With r2SCAN, we obtain for a Ga atom (neighbours O at 1.86, 1.87, 1.87 and 1.92 Å; nearest metal Zn at 2.83 Å) in amorphous Ga-Zn oxide (Ga:Zn = 1:2) (defect-free, quenched sample 4) (remark: not checked against measurements; a learned potential made the glass) an initial-state Ga 1s binding-energy shift (relative to its element's mean in the defect-free film) of 0.49 eV.
Calculations on the gas-phase dissociative ionization e⁻ + Cr(CO)4(OH2) → Cr(CO)4 + H2O⁺ + 2 e⁻ with B2GP-PLYP-D3(BJ)//ωB97X-D3(BJ) (remark: not checked against measurements) yield a thermochemical threshold energy at 0 K of 13.70 eV.
Calculations on the reaction Al(N(CH3)2)* → Al* + N(CH3)2* on Al/Ru-terminated RuAl(110) with harmonic transition-state theory on optB88-vdW//rev-vdW-DF2 (remark: the same calculation in rev-vdW-DF2 missed its lab check on barriers) yield a log10 of the forward rate constant in s⁻¹ (200 °C) of 3.0, a log10 of the forward rate constant in s⁻¹ (300 °C) of 4.4, a log10 of the forward rate constant in s⁻¹ (400 °C) of 5.4 and a log10 of the backward rate constant in s⁻¹ (300 °C, per site at unit coverages) of 9.1.
With harmonic transition-state theory on optB88-vdW//rev-vdW-DF2, we obtain for the loss of one H atom from adsorbed HCOOH to the Ru(10-15) surface, leaving COOH* and H*, at a C2H5 precoverage of 5.9 per nm² (1.35 nm² of surface per periodic cell) (remark: the same calculation in rev-vdW-DF2 missed its lab check on clean surfaces' barriers; the layer has a lower arrangement that the search missed; the search may have missed a lower arrangement of the layer; any barrier to entering the layer is left out) a log10 of the reaction probability per collision from the gas (300 °C, if the layer doesn't block it) of -6.7.
Calculations on a Ga atom (neighbours O at 1.84, 1.90, 2.04 and 2.18 Å; H at 1.55 Å; nearest metal Ga at 2.85 Å; 1.55 Å from the defect) at an O vacancy holding one H (charge -1; as H on metal; the missing O was bonded to 3 Ga; nearest metals Ga at 1.7 Å, Ga at 1.8 Å, Ga at 2.2 Å, Zn at 2.9 Å and Ga at 3.1 Å) in amorphous ternary oxide containing gallium and zinc in a mole ratio of 2 to 1 with LAK ΔSCF on r2SCAN geometries (remark: not checked against measurements; a learned potential made the glass; metals trap two of the electrons; without the cell's charged background, about 0.2 eV higher per unit of positive charge) yield a core-level Ga 2p binding-energy shift (relative to its element's mean in the defect-free film) of -0.40 eV.
Calculations on S on N's site next to a vacancy of Al in wurtzite AlN (space group P63mc) (charge +1, spin 3/2, about Cs symmetry, nucleus: Al with 4 N at 1.88 to 1.90 Å, 1.88 Å from the atom with the most spin) with DD-PBE0 on HSE06 geometries (remark: the ground state is unsure; the isotropic part lacks core polarization) yield an isotropic ²⁷Al hyperfine coupling a of -9.32 MHz and an axial ²⁷Al hyperfine coupling b (A∥ = a + 2b) of 0.30 MHz.
With r2SCAN+rVV10, we obtain for W(NtBu)2(NMe2)2 adsorbed on bare Ta(110) (coverage 0.81 per nm², reacted: split into WC10H24N3 (on Ta), C2H4N (on Ta) and 2 × H (on Ta), 1 W-N and 2 C-H bonds opened) (remark: this method missed its lab check; other products may be lower) a reactive adsorption energy from the gas (negative if exothermic) of -7.61 eV.
With r2SCAN ΔSCF on r2SCAN+rVV10 geometries, we obtain for an N atom (in C2H6N; bonded to 2 C, and to Ti of the surface) of the adsorbed product of the step W(NtBu)2(NMe2)2 → W(NtBu)2(NMe2)* + NMe2* on bare (100) face of TiN (at a coverage of 0.86/nm²) (remark: its lab check passed, but had no case like this; the product may have lower forms) a core-level N 1s binding energy (from the Fermi level, calibrated to one measured line) of 397.86 eV, a core-level N 1s binding-energy shift (relative to the substrate's own line) of 0.64 eV, an initial-state part of the N 1s shift (relative to the substrate's own line) of -0.36 eV and a final-state (screening) part of the N 1s shift (relative to the substrate's own line) of 1.00 eV.
With r2SCAN, we obtain for P trapped at a vacancy of C in TiC (space group Fm-3m, cubic) (P in 6-fold Ti coordination) (remark: not checked against measurements; the lowest interstitial has a host atom off its site, which may take a high barrier to reach; in the undisturbed crystal it would dissolve less, bind to vacancies more strongly and perhaps move faster) a binding energy of interstitial P to the vacancy (positive if they attract, without zero-point energy) of 3.99 eV and a binding energy of interstitial P to the vacancy (positive if they attract, with zero-point energy) of 3.99 eV.
With r2SCAN+rVV10, we obtain for one Kr atom in amorphous Al2SiO5 (at one cell's lowest site, centred 2.91 Å from the nearest atom of the undisturbed glass, closest contact Kr to O 3.01 Å, at rest) (remark: a learned potential made the glass) a Bader charge of Kr of 0.00 e, a largest displacement of an atom of the glass of 0.11 Å and a strain energy of the glass of 0.04 eV.
With DD-PBE0, we obtain for the O-site F dopant in amorphous InGaZnO (In/Ga/Zn = 2/3/1) (in place of an O atom that was bonded to Ga at 1.86 and 2.06 Å and In at 2.20 and 2.23 Å, Fermi level at the bottom of the conduction band, with 1/2 F2 and 1/2 O2 as references) (remark: a learned potential made the glass; not checked against measurements; one site in one model) a formation energy (charge +1) of 0.42 eV.
With r2SCAN, we obtain for a substitutional boron impurity at the silicon site (BSi) in 3C-SiC (N↑ − N↓ equivalent to 1 μB at q = 0 and 0 μB at q = -1) (remark: from an extrapolated curve; such barriers missed their lab check, and real ones can be far lower) a Marcus capture barrier (electron capture at charge 0) of 0.22 eV, a classical capture barrier from the configuration-coordinate curves (hole capture at charge -1) of 0.11 eV and a Marcus capture barrier (hole capture at charge -1) of 0.14 eV.
With r2SCAN+rVV10, we obtain for an unsupported (100) nanosheet comprising 6 cationic layers of c-ZrO2 (Fm-3m) (2 H2O adsorbed on each surface per 26 Å² cell) (remark: not checked against measurements; the film left that phase as it relaxed, and what it became depends on the search) an excess stress per face along the cell's 5.08 Å edge (positive if tensile) of -6.24 N/m, an excess stress per face perpendicular to the cell's 5.08 Å edge (positive if tensile) of -3.05 N/m and a magnitude of the shear excess stress per face along the cell's 5.08 Å edge of 0.00 N/m.
With DD-r2SCAN, we obtain for La on Hf's site next to Ta on Hf's site in HfZrO4 (space group Pc) (an ordered alloy, in its lowest form at each charge) (remark: not checked against measurements) a relaxation volume (charge -1, Fermi level at the valence band top) of 13.5 Å³ and a relaxation volume (charge -1, Fermi level at the conduction band bottom) of 11.4 Å³.
With r2SCAN, we obtain for a Zn atom (bonded to 4 O; 4.00 Å from the defect) at interstitial H (charge -1; as H on metal; nearest metals Ga at 1.6 Å, Ga at 2.1 Å, In at 3.1 Å, Ga at 3.3 Å and Ga at 3.4 Å) in amorphous 1:4:1 indium-gallium-zinc oxide (remark: not checked against measurements; a learned potential made the glass; usually not the lowest form at this charge; includes a lasting rearrangement of the glass; without the cell's charged background, about 0.2 eV higher per unit of positive charge; with the core hole its sign may differ) an initial-state Zn 1s binding-energy shift (relative to its element's mean in the defect-free film) of 0.37 eV and an initial-state Zn 1s binding-energy shift (relative to the same atom without the defect) of 0.09 eV.
Calculations on an O atom (neighbours Ga at 1.84 Å (which has 4 O), Ga at 1.92 Å (5 O), Ga at 1.97 Å (5 O)) in amorphous ternary oxide containing gallium and zinc in a mole ratio of 5 to 1 (defect-free, quenched sample 3, rearranged to a lower-energy structure, broadened by 1 eV, energy axis aligned to the experimental ZnO peak) with r2SCAN with half a core hole (remark: not checked against measurements; a learned potential made the glass) yield a peak cross-section of the O K-edge absorption (the only peak) of 1.29 Mb.
With HSE06, we obtain for a pair made of a boron substitutional and a magnesium substitutional (BC–MgC) in cubic diamond (C) (charge 0, spin 1/2, about Cs symmetry, nucleus: Mg with 11 C at 1.87 to 2.59 Å and 1 B at 1.88 Å, part of the defect, 1.92 Å from the atom with the most spin) (remark: the isotropic part lacks core polarization) a principal ²⁵Mg hyperfine value (smallest in size) of 6.13 MHz, a principal ²⁵Mg hyperfine value (middle in size) of 23.1 MHz and a principal ²⁵Mg hyperfine value (largest in size) of 24.4 MHz.
With rev-vdW-DF2, we obtain for the band of the W-Cl stretch of Cl bonded to Rh and W (mixed with the Rh-Cl stretch of Cl bonded to Rh and W; one mode per cell) at the reacting site after the step WCl5 → WCl4* + Cl* on clean Rh(111) (cell covering 1.0 square nanometres) (remark: such values missed their lab check in r2SCAN+rVV10; the product may have lower forms) a harmonic wavenumber of 297 cm-1.
With harmonic transition-state theory on optB88-vdW//rev-vdW-DF2, we obtain for the reaction Si3H8* → SiH3SiHSiH3* + H* on Ru/Si-terminated CsCl-type RuSi(110) precovered with 12.3 O per nm² (0.97 nm² of surface per periodic cell) (remark: the same calculation in rev-vdW-DF2 missed its lab check on clean surfaces' barriers; the layer has a lower arrangement that the search missed; the barrier may be too high, as the path starts above the reactants' lowest state; the surface itself rearranges; counts from the reactant's rearranged layer; the top may be too high, as its layer is in a higher form than the reactant's; the search may have missed a lower arrangement of the layer; may include a further rebuilding of the surface; a lower path, on which other bonds change too, may exist; any barrier to entering the layer is left out) a log10 of the reaction probability per collision from the gas (300 °C, if the layer doesn't block it) of -5.4.
Calculations on hexafluorobutadiene adsorbed on Ge(100)-(2×1), with one OH and one H on each dimer, and every OH on the same side of the row (molecular adsorption, coverage 0.78 nm⁻²) with r2SCAN+rVV10 (remark: at best metastable, as a reacted form is lower in r2SCAN+rVV10) yield a shortest nonbonded distance from adsorbate C to surface O of 2.74 Å and a largest change in C-F bond length on adsorption of 0.017 Å.
Calculations on O-site vacancy in amorphous quaternary In–Ga–Zn–O, In:Ga:Zn = 3:1:1 (E_F at the CBM, referenced to ½O2) with r2SCAN (remark: a learned potential made the glass; not checked against measurements) yield a standard deviation over samples of the lowest formation energy plus long-range migration barrier (charge +2) of 0.27 eV.
With LDA, we obtain for Mn-substituted wurtzite ZnO (16.7% cation-site substitution) (0 GPa, Zn40Mn8O48 quasirandom supercell, single configuration) (remark: not checked against measurements) a lattice constant a of 3.202 Å and a lattice constant c of 5.185 Å.
With HSE06 on r2SCAN geometries, we obtain for an O atom (bonded to 3 In and 1 Zn; 3.28 Å from the defect) at an O vacancy holding two H (charge 0; as two H on metals; the missing O was bonded to 4 Zn; nearest metals Zn at 1.7 Å, Zn at 2.0 Å, Zn at 2.5 Å, Zn at 3.1 Å and Zn at 3.4 Å) in amorphous ternary oxide containing indium and zinc in a mole ratio of 1 to 3 (remark: such values missed their lab check; a learned potential made the glass; includes a lasting rearrangement of the glass) a quadrupole coupling C_Q of ¹⁷O of 3.01 MHz.
Calculations on a surface Al atom (bonded to 7 Al, and to C of the adsorbate; 0.2 Å above the adsorbate-free surface's top heavy atom) beside the adsorbed product of the step OMe* → H2C=O* + H* (earlier: OMe is adsorbed alone) on clean Al(111) (at a coverage of 0.91/nm²) with PBEsol ΔSCF on r2SCAN+rVV10 geometries (remark: its lab check passed, but had no case like this; the product may have lower forms) yield a core-level Al 2p3/2 binding energy (from the Fermi level, calibrated to one measured line) of 72.70 eV and a core-level Al 2p3/2 binding-energy shift (relative to the substrate's own line) of 0.06 eV.